1. WPtCd [P4/nmm]: hybrid DFT (HSE06) formation energy from the elements -0.2 eV atom⁻¹